Simulation summary

monoclinic (P21/c) Hf0.75Zr0.25O2 with Al on 6.25% of the cation sites and compensating vacancies on 1.56% of the O sites, stress-free, one quasi-random Hf23Zr7Al2O63 cell
functional: r2SCAN meta-GGA
remark: not checked against measurements
theoretical band gap (counting any defect levels): 4.44 eV

Mg-doped m-Hf$_{0.75}$Zr$_{0.25}$O$_{2}$ (P21/c), 3.12 cat% Mg, with 1.56% compensating O vacancies, stress-free, one quasi-random Hf23Zr8MgO63 cell
functional: DFT-LDA
remark: not checked against measurements
mean optical permittivity: 4.98

uncovered Mo(110) substrate, one impact of a neutral 25 eV Xe atom, incident along the normal, on a line that passes 0.87 Å from Mo at the top and 0.84 Å from Mo 2.1 Å below the top, slab at 0 K, at the moment of the greatest force on the projectile
functional: r2SCAN molecular dynamics
remark: one trajectory, not a mean
force on the projectile: 34.8 eV/Å
distance from the projectile to the nearest Mo atom: 1.92 Å
depth of the projectile (below the host's highest atom, negative above it): -1.46 Å
kinetic energy of the projectile: 9.44 eV

(0001) face of beta-Si$_{3}$N$_{4}$ carrying 6.0 NH$_{2}$ and 6.0 NH groups per square nanometer, etch step (*N)SiF3 + COF2(g) → *N(COF) + SiF4(g) (COF2 breaking the last Si-N back bond; once the site has reacted with 2 HF; the site also has a dative bond), 1.50 nm² cell
functional: HSE06-D3(BJ)//r2SCAN+rVV10 with a ωB97M-V cluster correction
remark: not checked against measurements; other bonds change too; the by-product is still bonded; the reference surface relaxed to a lower form
reaction energy (from the separated reactants to the adsorbed products, before desorption): -1.07 eV
desorption energy of the gaseous product: 0.11 eV

amorphous ternary oxide containing indium and zinc in a mole ratio of 5 to 1, In atom (bonded to 6 O at 2.10 to 2.37 Å), defect-free, quenched sample 6
functional: HSE06 on r2SCAN geometries
remark: such values missed their lab check, which had only other elements; a learned potential made the glass
quadrupole coupling C_Q of ¹¹⁵In: 181 MHz

bare GaAs (110) substrate, Mo atom (bonded to 6 F, and to As of the surface) of intact adsorbed MoF6, coverage 0.74 per nm²
functional: r2SCAN ΔSCF on r2SCAN+rVV10 geometries
remark: not checked against measurements; less sure, as electrons probably drifted into a level that the hole pulls down; functionals disagree widely; less sure for a transition metal in a compound
core-level Mo 3d5/2 binding-energy shift (relative to Mo bonded to 6 F in gaseous MoF6): -6.04 eV
final-state (screening) part of the Mo 3d5/2 shift (relative to Mo bonded to 6 F in gaseous MoF6): -4.44 eV

tin-doped α-Ga$_{2}$O$_{3}$ (R-3c), 3.12% Ga-site substitution, 1.3×10²¹ cm⁻³, periodic array of neutral dopants, at the undoped r2SCAN lattice, no spin-orbit coupling
functional: HSE06 on r2SCAN geometries
remark: not checked against measurements
band velocity relative to the undoped band's (corrected for the array's band folding, at the Fermi surface): 1.01
spectral weight kept by the unfolded band (at the Fermi surface): 92 %
share of the band on Sn (at the Fermi surface): 7.4 %
share of the band on the replaced atom before doping (at the Fermi surface): 1.6 %

alpha-Al$_{2}$O$_{3}$, Rh$_{\mathrm{Al}}$, charge -1, spin 1/2, about C1 symmetry, nucleus: O with 3 Al at 1.82 to 1.99 Å and 1 Rh at 2.07 Å, 2.07 Å from the atom with the most spin
functional: PBEsol on HSE06 geometries
isotropic ¹⁷O hyperfine coupling a: -15.4 MHz
axial ¹⁷O hyperfine coupling b (A∥ = a + 2b): -2.82 MHz
quadrupole coupling eQVzz/h of ¹⁷O: 2.69 MHz
net spin on the atom (in its Voronoi cell): 0.013 electrons

2D Ge$_{2}$STe (SnS prototype), top Ge+S, bottom Ge+Te, lowest form kept from a search in a 2×2 cell, on the polar form's lattice, space group Cmm2
functional: r2SCAN+rVV10
remark: not checked against measurements; the gap closes away from the polar form, so it's sensitive to the k-mesh; only roughly relaxed, and may have returned to the polar or another known form
energy relative to the polar form: 78.00 meV per 4-atom cell

single Bi atom on unsupported 1H-phase MoSe$_{2}$ monolayer with one substitutional O at an upper-face Se site, where it lands from above, in a periodic sheet of 81 atoms
functional: r2SCAN+rVV10
highest filled level relative to the vacuum (on the atom's side): -5.13 eV
lowest empty level relative to the vacuum (on the atom's side): -4.07 eV

post-reaction complex of the gas-phase protolysis SiH$_{2}$I$_{2}$ + CH$_{3}$C(O)OH → SiH$_{2}$IOC(CH$_{3}$)(O) + HI, singlet
functional: PW6B95-D3(BJ)//ωB97X-D3(BJ)
remark: not checked against measurements
enthalpy at 298 K relative to the separated reactants: -16.9 kJ/mol

reaction Ru(C2H5)Cp(CO)2* → Ru(C2H5)Cp(CO)* + CO* on Ru(10-15) precovered with 1.8 (Cp) per nm², 1.69 nm² cell
functional: RPBE//rev-vdW-DF2
remark: it binds differently on the clean surface
energy of the transition state less that on the clean surface, both relative to the gas: 0.22 eV

Bi_2/RuAl(110) (clean surface), unreacted with the surface
functional: GGA-PBEsol
remark: the same calculation in r2SCAN+rVV10 missed its lab check
energy of the heaped or upright form less the flat-lying form: 3.40 eV

bare Cu(111), F atom (bonded to Ga) of intact adsorbed GaF3, coverage 1.14 per nm²
functional: RPBE ΔSCF on r2SCAN+rVV10 geometries
remark: its lab check passed, but had no case like this
core-level F 1s binding energy (from the Fermi level, calibrated to one measured line): 683.21 eV

wurtzite BeO [P63mc], F on O's site, net spin 0 μB at charge +1 and 1 μB at charge 0
functional: r2SCAN meta-GGA
remark: one charge is never the lowest (negative U); from an extrapolated curve; such values missed their lab check
relaxation energy (charge 0, from the geometry of charge +1): 2.11 eV
Huang Rhys factor (charge 0, from the geometry of charge +1): 36

the reaction Ti(cyclo[CCHCHCHCH])* → Ti* + cyclo[CCHCHCHCH]* on Al-terminated γ-TiAl(110) precovered with 15.3 Al per nm², 1.37 nm² cell
functional: rev-vdW-DF2
remark: this method missed its lab check on clean surfaces' barriers; the surface itself rearranges; the layer rearranges into a higher form than its reference, and a lower one may exist; the barrier may be far too high, as the path may not begin at the reactant's lowest pose; only an estimate, as no saddle converged
activation barrier from the adsorbed reactant: 2.33 eV

interstitial H in a non-crystalline In-W-Zn mixed oxide (In:W:Zn = 3:1:2 by moles of metal), mean over sites
functional: r2SCAN meta-GGA
remark: a learned potential made the glass; not checked against measurements
lowest single-hop barrier (charge +1, the proton moves to another O): 0.70 eV
lowest single-hop barrier (charge -1, from H on metal to a hydroxyl): 0.95 eV

bare rutile TiO2(110), surface Ti atom (bonded to 5 O, and to Cl of the adsorbate; 1.0 Å below the adsorbate-free surface's top heavy atom) beside reacted SiMe3Cl (split into C3H9Si (on O) and Cl (on Ti)), coverage 0.87 per nm²
functional: r2SCAN on r2SCAN+rVV10 geometries
remark: other products may be lower
Bader charge of Ti (ground state): 2.27 e

adsorbate-free Rh (111) facet, Cl atom (bonded to W; one of 2 alike) of intact adsorbed WCl6, coverage 1.01 per nm²
functional: r2SCAN ΔSCF on r2SCAN+rVV10 geometries
remark: not checked against measurements; at best metastable, as a reacted form is lower
initial-state part of the Cl 2p3/2 shift (relative to Cl bonded to W in gaseous WCl6, after adding the adsorbate-free surface's work function): -1.13 eV

hexagonal GaN, In$_{\mathrm{Ga}}$-Mn$_{\mathrm{Ga}}$ pair, charge 0, spin 2, about Cs symmetry, nucleus: Mn with 4 N at 1.92 to 2.03 Å, part of the defect and with the most spin
functional: r2SCAN on HSE06 geometries
remark: not checked against measurements
quadrupole coupling eQVzz/h of ⁵⁵Mn: 48.8 MHz

a-In–Ga–Zn–O with cation ratio In:Ga:Zn = 1:2:1, O atom (bonded to 1 In and 3 Zn; 3.35 Å from the defect) at interstitial H (charge -1; as a hydroxyl; nearest metals Zn at 2.3 Å, Ga at 2.6 Å, In at 2.7 Å, In at 2.7 Å and In at 2.8 Å)
functional: r2SCAN meta-GGA
remark: not checked against measurements; a learned potential made the glass; metals trap two of the electrons, and in HSE06 such forms are almost never as stable as charge +1; includes a lasting rearrangement of the glass; without the cell's charged background, about 0.2 eV higher per unit of positive charge; with the core hole its sign may differ
initial-state O 1s binding-energy shift (relative to its element's mean in the defect-free film): 0.53 eV
initial-state O 1s binding-energy shift (relative to the same atom without the defect): 0.17 eV

low-cristobalite SiO$_{2}$(101) carrying 4.9 single (Q³) SiOH groups per 100 Å², reaction O-SiH3* + iPrOH → O-SiH2(OiPr)* + H2 (co-reactant's ligand exchange; following O-H* + SiH3(NiPr2) → O-SiH3* + HNiPr2; the grafted Si is bonded to one O of the surface), 1.63 nm² cell
functional: r2SCAN+rVV10
zero-point correction to the activation barrier (from the adsorbed state): -0.13 eV
zero-point correction to the transition-state energy (relative to the separated reactants): -0.07 eV
zero-point correction to the adsorption energy before reaction: 0.06 eV
zero-point correction to the reaction energy (from the separated reactants to the separated products): -0.16 eV

interstitial O in a non-crystalline In-Ga-Zn mixed oxide (In:Ga:Zn = 4:2:3 by moles of metal), at a site where it rests at charge 0 as a peroxide ion, with O bonded to In at 2.14 Å, In at 2.25 Å, In at 2.34 Å, and O bonded to In at 2.15 Å
functional: HISS
remark: a learned potential made the glass; not checked against measurements, and a related check on crystals missed; one site in one model; includes a lasting rearrangement of the glass
transition level below conduction band (0/-2): 1.08 eV
transition level above valence band (0/-2): 2.07 eV

H-covered Si$_{0.5}$Ge$_{0.5}$(100)(2×1) (two H per dimer, one on each atom), recoil ejection of SiH from the surface, kick along the outward normal to the group SiH as a whole, which has 2 Si-Si and 1 Si-Ge bonds to the surface and whose Si lies 1.54 Å below the highest atom, 1.22 nm² cell at 0 K
functional: PBEsol on r2SCAN geometries
remark: not checked against measurements
frozen-atom removal energy (to take neutral SiH far away with every atom frozen): 6.97 eV

hydrogen-free silicon oxycarbide glass with 9 atomic percent carbon (simulated as Si$_{42}$C$_{10}$O$_{64}$), reaction Si-C + HCl → Si-Cl + H-C of one molecule with one Si-C bond, at one 1.88 Å bond picked for a low product, with the attacked Si bonded to 3 O and 1 C, and the leaving C to 4 Si at angles of 108°, 110° and 128° to the bond, in the product
functional: r2SCAN+rVV10
remark: the glass is a bond-switching model
Bader charge of the attacked Si: 3.20 e
Bader charge of the leaving C: -2.16 e
Bader charge of the molecule's Cl: -0.75 e
Bader charge of the transferred H: 0.11 e

monoclinic Ga$_{2}$O$_{3}$, Zn$_{\mathrm{Ga}}$-Zr$_{\mathrm{Ga}}$ pair, charge +1, spin 1/2, on the Ga site with 4 O at a mean 1.84 Å and the Ga site with 6 O at a mean 2.00 Å, about C1 symmetry, nucleus: Ga with 4 O at 1.83 to 1.87 Å, 3.19 Å from the atom with the most spin
functional: PBEsol on HSE06 geometries
quadrupole coupling eQVzz/h of ⁶⁹Ga: 18.7 MHz
net spin on the atom (in its Voronoi cell): -0.002 electrons

TaN (tantalum nitride) [P-62m], W$_{\mathrm{Ta}}$, the lowest of the inequivalent sites, rich limits set by the pure elements or spontaneous vacancies, ignoring other compounds
functional: PBEsol on r2SCAN geometries
remark: not checked against measurements; may not be converged with the cell's size
solution energy (Ta-rich, W from bulk W): 1.84 eV
solution energy (N-rich, W from bulk W): -0.85 eV

SiFI₃(ads) → SiFI₂(ads) + I(ads) on NiSi(010) (Ni/Si termination, b < a < c)
functional: optB88-vdW//rev-vdW-DF2
remark: the same calculation in rev-vdW-DF2 missed its lab check; it probably has a faster way to split; no saddle, as the path falls straight to the products; a reactant or product has no intact minimum
energy of the proposed path's top relative to the gas-phase reactant: -1.35 eV

C_i near the Al$_{2}$O$_{3}$/4H-SiC(0001) interface, 0.7 Å into the amorphous Al2O3 from interface 1, the Si face, (0001), of 4H-SiC against Al2O3, bonded to 1 C + 3 Si at charge +2, bonded to 4 Si at charge -2
functional: r2SCAN meta-GGA
remark: one site in one model; includes a wider rearrangement of the stack; the defect moves or rebonds away from this site; not converged with the cell's size; the same calculation in HSE06 missed its lab check
effective correlation energy U (charge -1): -0.82 eV

ruthenium at the coincidence-lattice interface between the (111) face of Cu and the (110) face of W, one solute atom per 1.11 nm², matched at 10:8 surface cells, rotated by 5.3°, W strained by -0.3% and -2.3%
functional: GGA-PBEsol
remark: the same calculation in r2SCAN missed its lab check; an idealized interface, with no sites tried inside the W; the conductor would break within itself first
Rice-Wang change in the work of separation per solute atom (negative if embrittling) (solute on the Cu fracture surface): 1.10 eV

MoCl$_{4}$* dissociation to MoCl$_{3}$* + Cl* over Si-precovered, Si-terminated tetragonal MoSi$_{2}$(112) (16.9 adatoms/nm²), 1.24 nm² cell
functional: r2SCAN+rVV10//rev-vdW-DF2
remark: the same calculation in rev-vdW-DF2 missed its lab check on clean surfaces' barriers; the surface itself rearranges; the layer rearranges into a lower form than its reference; the layer has a lower arrangement that the search missed; counts from the reactant's rearranged layer; the barrier may be too low, as DFT didn't follow the whole path
activation barrier from the adsorbed reactant: 0.05 eV

Sn-doped AlSb (F-43m, 6.25% of Al sites substituted, 1.1×10²¹ cm⁻³), periodic array of neutral dopants, at the undoped r2SCAN+rVV10 lattice, no spin-orbit coupling
functional: LAK on r2SCAN geometries
remark: not checked against measurements
theoretical band gap of the undoped host: 1.645 eV